At the ωB97X-D3(BJ) level, gaseous GaF2Br⁻ (doublet, anion of: bromodifluorogallium) shows a harmonic vibrational frequency of mode 1 of 6 (ascending order) of 116 cm⁻¹, a harmonic vibrational frequency of mode 2 of 6 (ascending order) of 144 cm⁻¹, a harmonic vibrational frequency of mode 3 of 6 (ascending order) of 200 cm⁻¹, a harmonic vibrational frequency of mode 4 of 6 (ascending order) of 243 cm⁻¹, a harmonic vibrational frequency of mode 5 of 6 (ascending order) of 564 cm⁻¹ and a harmonic vibrational frequency of mode 6 of 6 (ascending order) of 570 cm⁻¹. At the optB88-vdW//rev-vdW-DF2 level, the surface reaction TiBr2(ads) + H(ads) → TiBr(ads) + HBr(ads) on γ-TiAl(110), Al-terminated (remark: this method puts whole depositions too far uphill) shows a reaction energy for separately adsorbed reactants and products of 2.46 eV. According to HSE06-D3(BJ)//r²SCAN+rVV10, the etch step (*O)SiF3 + HF(g) + H2O(g) → *OH + H2O(g) + SiF4(g) (HF breaking the last Si-O back bond, with H2O as the proton's relay; once the site has reacted with 1 HF) on α-quartz SiO2(0001) with 9.7 OH per nm², all in geminal Si(OH)2 pairs (periodic surface cell, 1.44 nm² in area) (remark: r2SCAN+rVV10 missed its lab check on barriers; a higher saddle may lie on the way) has an activation barrier from an intermediate of 1.27 eV, a saddle-point energy relative to the separated reactants of -0.17 eV, an E_TS − E_intermediate for the reverse step of 1.06 eV and a max_(i<j) (E_j − E_i) along the reaction path, including desorption of 1.27 eV. At the r²SCAN+rVV10 level, H2Se adsorbate on the clean (110) surface of tungsten (0.88 intact molecules per nm²) (remark: at best metastable, as a reacted form is lower in r2SCAN+rVV10) shows a Bader net charge on the adsorbed molecule or its fragments of -0.14 e and a Δφ upon adsorption of -0.66 eV. At the rev-vdW-DF2 level, the reaction Rh(acac)3* → Rh(CH3C(O)CHC(CH2)O)(acac)2* + H* on Rh(111) precovered with 3.8 NH per nm² (1.57 nm² cell, acac: acetylacetonate) shows a C-H bond length in the transition state (breaking bond) of 1.39 angstrom, a rigid-slab imaginary frequency at the first-order saddle point, given as a positive number of 642 cm⁻¹, a net adsorbate charge at the transition state from Bader analysis of -0.62 e and a ZPE correction to E_a,fwd of -0.15 eV. According to r²SCAN ΔSCF on r²SCAN+rVV10 geometries, a C atom (in C7H5CoO2; bonded to O and Co) of reacted CoCp(CO)2 (inserted into a surface Si-Si bond) on F-terminated Si(100)-(2×1) (one F per dimer atom) (surface concentration Γ = 0.85 nm⁻²) (remark: not checked against measurements; other products may be lower) has an initial-state part of the C 1s shift (relative to C bonded to O and Co in gaseous CoCp(CO)2) of 1.07 eV. At the PBE0-D3(BJ) level, the gas-phase reaction Li(tfac) → Li + tfac (tfac: trifluoroacetylacetonato) (remark: not checked against measurements) shows a bond dissociation energy at 298 K (as an enthalpy) of 488.0 kJ/mol and a reaction entropy at 298 K and 1 bar of 136 J/(mol K). According to r2SCAN, Fe on Ir's site in Ir (Fm-3m) has a QTAIM atomic charge q(Fe) of 0.86 e, a Fe site moment, m(Fe) of 3.18 Bohr magnetons, a trace of the relaxation volume tensor of -1.5 Å3 and a d_min(Fe-Ir) of 2.70 angstrom. According to PBEsol, the Σ3 (55-1)//(117) asymmetric [1-10] tilt boundary of a rock-salt TaC bicrystal (remark: not checked against measurements; a lower structure may exist) has an interfacial energy of the grain boundary of 1.742 J m-2. At the HISS level, interstitial O in amorphous InGaZnO4 (cooled at 270 K/ps) (at a site where it rests at charge 0 as a peroxide ion, with O bonded to Zn at 2.00 Å, In at 2.07 Å, Ga at 2.30 Å, and O bonded to Ga at 1.95 Å, In at 2.31 Å, In at 2.56 Å) (remark: a learned potential made the glass; not checked against measurements, and a related check on crystals missed; a single hole may be bound too weakly; one site in one model; includes a lasting rearrangement of the glass) shows an effective correlation energy U_eff of -0.52 eV. At the PBEsol on HSE06 geometries level, the C(O)-V(O) associate in m-hafnium dioxide (charge +1, spin 1/2, on the O site with 4 Hf at a mean 2.20 Å and the O site with 3 Hf at a mean 2.08 Å, about C1 symmetry, nucleus: O with 3 Hf at 2.05 to 2.12 Å, 4.4 Å from the atom with the most spin) (remark: this charge is never the stable one) shows a ¹⁷O Fermi contact term of -9.63 MHz, an A_dip(¹⁷O) (A∥ = A_iso + 2A_dip) of -3.33 MHz, an e²qQ/h for ¹⁷O of -0.96 MHz and a net spin within the atom's Voronoi cell of 0.021 electrons. According to CCSD(T)//ωB97X-D3(BJ), the gas-phase electron-impact dissociative ionization e + AsH(NH2) → As(NH2)⁺ + H + 2e (remark: not checked against measurements) has an E_th (thermochemical, 0 K) of 10.37 eV. According to PBEsol ΔSCF on r²SCAN+rVV10 geometries, a C atom (bonded to 2 H, C and Al) of intact adsorbed AlEt3 on bare Ru(0001) (coverage 0.99 per nm²) (remark: its lab check passed, but had no case like this; partly dissociated, with a bond stretched by over 18%) has a C 1s BE (vs. E_F, one-point calibration to experiment) of 283.54 eV. According to rev-vdW-DF2, Ti3O (P-31c) (remark: not checked against measurements) has a G_f at 200 °C vs. solid Ti and O2 gas at 1 bar (harmonic) of -1.358 eV atom⁻¹, a G_f at 300 °C vs. solid Ti and O2 gas at 1 bar (harmonic) of -1.330 eV atom⁻¹ and a G_f at 400 °C vs. solid Ti and O2 gas at 1 bar (harmonic) of -1.302 eV atom⁻¹. According to ωB97M-V//PBE0-D3(BJ), the gas-phase reaction TiCp(OiPr)3 → TiCp(OiPr)2 + OiPr (remark: not checked against measurements) has a bond dissociation energy at 298 K (as an enthalpy) of 342.9 kJ/mol, a G(products) − G(reactants) at 298 K and 1 bar of 285 kJ/mol, a G(products) − G(reactants) at 500 K and 1 bar of 244 kJ/mol and a G(products) − G(reactants) at 700 K and 1 bar of 203 kJ/mol. At the LAK level, Zn4Pt4La3 (Immm) (r²SCAN geometry, a < b < c setting) shows a specific Sharvin conductance, (111) plane of 0.475 ×10¹⁵ S/m². According to r²SCAN+rVV10, rock salt GaN with Zn on 4.17% of the cation sites and Zr on 4.17% of the cation sites (stress-free, one quasi-random Ga44Zn2Zr2N48 cell) (remark: not checked against measurements) has an a lattice parameter of 4.237 angstrom. At the r2SCAN level, Ag at the Σ11 (332) symmetric tilt grain boundary about [1-10] in bcc Mo (one solute per 0.93 nm² of GB, occupying the Mo site that is most compressed) (remark: this method missed its lab check) shows a solute binding energy relative to a substitutional site in bulk Mo, negative if bound of 0.30 eV. According to PBEsol on r²SCAN+rVV10 geometries, an isolated slab with 8 metal-atom layers built from bulk ferroelectric Pca21 ZrO2 in the (011) orientation (polar c axis, 1 O²⁻ moved from the negative face to the positive face per 1×2 surface supercell of 76 Å²) (remark: not checked against measurements; rough, as the bare film leaves this phase) has an E(film with charges on its faces) − E(bare film), per charge pair of 2.535 eV. At the HSE06 + Boltzmann transport with a constant mean free path level, FeSi-type rhodium germanide (after r2SCAN structural relaxation) (remark: not checked against measurements) shows a three-axis-averaged transverse orbital Δρ/ρ(0) at Bℓ = 100 T nm (ℓ the mean free path) of 1.9 %, a three-axis-averaged transverse orbital Δρ/ρ(0) at Bℓ = 1000 T nm (ℓ the mean free path) of 140 %, a longitudinal orbital MR (three-axis average, field × mean free path = 100 T nm) of 0.38 % and a longitudinal orbital MR (three-axis average, field × mean free path = 1000 T nm) of 10 %. According to ωB97M-V//ωB97X-D3(BJ), the gas-phase dissociation SF2⁺ → SF⁺ + F (remark: not checked against measurements) has an E_diss at 0 K of 4.05 eV. At the RPBE level, a single Cu adatom on the Co(10-10) surface shows an energy change on exchange with a top-layer atom of 0.377 eV. At the r²SCAN-D4/SMD//B3LYP-D4 level, Si–N bond cleavage by aqueous NH2O⁻ in the silicon nitride cluster model Si(OH)3-NH2 (extra explicit waters: 3, etchant: 1 M, mechanism: associative) (remark: this method missed its lab check; ωB97M-V's Si-N barriers are far below those from measured etch rates) shows a ΔG‡ at 25 °C (maximum rise in G from the reactants or any prior minimum) of 39.2 kJ/mol and a log10 of the reaction rate per bond in 1/s from the Eyring equation at 25 °C with 1 M etchant of 5.9. According to LAK on r²SCAN geometries, a metal with a share of the trapped electrons at an O vacancy holding one H (charge -1; with two electrons trapped on metals) in amorphous In-Ga-Zn oxide (In:Ga:Zn = 3:2:1) (remark: such values missed their lab check, which had only other elements; a learned potential made the glass; most sites may ionize in a larger cell; some sites include a lasting rearrangement of the glass; most sites are probably less stable than at charge +1) has an average magnitude of C_Q = e²qQ/h for ¹¹⁵In over 9 sites where the species is In of 274 MHz, a minimum magnitude of the ¹¹⁵In quadrupolar coupling constant C_Q over 9 In sites of 125 MHz, a highest absolute value of C_Q(¹¹⁵In) across 9 sites occupied by indium of 429 MHz and a site-to-site variation in the absolute ¹¹⁵In quadrupole coupling constant C_Q (1σ, 9 indium sites) of 103 MHz. According to r²SCAN+rVV10, trivalent Si center back-bonded to two Si atoms and one O atom near the interface of Si(001)/SiO2/HfO2 (0.6 Å into the Si from interface 1, the upper (001) face of Si against SiO2, total charge 0, reaction: Si-F + H2O → Si-OH + HF) (remark: one path at one site in one model; not checked against measurements) has an E(initial) w.r.t. isolated passivated site (q = 0) + gas-phase H2O of 0.78 eV, a saddle-point energy measured from the neutral passivated site and a gas-phase H2O molecule at infinite separation of 1.98 eV and a final-state energy minus the summed energies of the separate neutral passivated site and gas-phase H2O molecule of -0.74 eV. At the HSE06 level, a Sb(N) center in β-silicon nitride (P6_3/m) (nitrogen site having 3 silicon neighbours, mean distance 1.74 Å, excess of spin-up over spin-down worth 0 μB at charge +2 and 1 μB at charge +1, charge +2 relaxed to a metastable form) (remark: it has rearranged away from the named sites; one charge is never the lowest (negative U)) shows a (+2/+1) double donor level above the valence band of 1.97 eV and a (+2/+1) double donor level below the conduction band of 3.80 eV. According to r2SCAN, the Si(Al)-H(i) associate in α-aluminium oxide (R-3c) (most stable geometry for each charge state) (remark: the supercell may bias an open shell's anisotropy; not checked against measurements) has a lowest diagonal component of the elastic dipole tensor in its principal axes, for charge state -1 and a Fermi level at the valence band edge (positive if it swells the crystal) of 8.8 eV, an intermediate principal component of the defect elastic dipole in charge state -1, Fermi energy at the valence-band maximum, positive for a defect that expands the host of 20.2 eV and a largest eigenvalue of the defect force-dipole tensor at charge -1, with the Fermi level at the valence band edge (positive when the defect expands the lattice) of 20.2 eV. According to r²SCAN+rVV10//rev-vdW-DF2, the reaction SiO* → O* + Si* on Si-terminated Mo5Si3(110) (remark: not checked against measurements) has a reaction energy for separately adsorbed reactants and products of -0.29 eV. At the r2SCAN level, an O atom (bonded to 1 In, 1 Ga and 2 Zn; to 1 In, 1 Ga and 1 Zn without the defect; 3.95 Å from the defect) at an O vacancy holding one H (charge +1; as H on metal; the missing O was bonded to 2 In and 2 Zn; nearest metals In at 1.9 Å, Zn at 2.5 Å, In at 2.6 Å, Zn at 3.0 Å and Zn at 3.4 Å) in amorphous indium gallium zinc oxide with an atomic ratio of In:Ga:Zn = 1:1:2 (remark: such values missed their lab check; a learned potential made the glass) shows a C_Q (e²qQ/h) of ¹⁷O of -2.76 MHz and a quadrupolar asymmetry parameter η_Q of 0.30. At the LAK on r²SCAN geometries level, a Zn atom (bonded to 4 O; 2.58 Å from the defect) at interstitial H (charge +1; as a hydroxyl; nearest metals Ga at 2.4 Å, Zn at 2.6 Å, In at 2.6 Å, Ga at 3.1 Å and Ga at 3.5 Å) in amorphous indium gallium zinc oxide with an atomic ratio of In:Ga:Zn = 1:1:4 (remark: such values missed their lab check; a learned potential made the glass) shows a nuclear quadrupole coupling constant C_Q of ⁶⁷Zn of -22.1 MHz. At the PW6B95-D3(BJ)//ωB97X-D3(BJ) level, the gas-phase oxidative addition Ru(Me-amd)2(CO) + H2O → RuH(Me-amd)2(OH)(CO) (Me-amd: N,N'-dimethylacetamidinate) (remark: the same calculation in ωB97M-V missed its lab check on transition metals' reaction enthalpies) shows an enthalpy change from reactants to products at 298 K of 41.8 kJ/mol. At the scalar-relativistic r²SCAN level, an isolated neutral O–Mn atom pair (lowest electronic state found, positive when Mn carries the partial positive charge) shows a μ at 0.125 Å separation of -0.29 D, a μ at 0.15 Å separation of 0.10 D, a μ at 0.2 Å separation of -0.28 D, a μ at 0.25 Å separation of 0.50 D, a μ at 0.3 Å separation of 0.45 D and a μ at 0.35 Å separation of -0.01 D.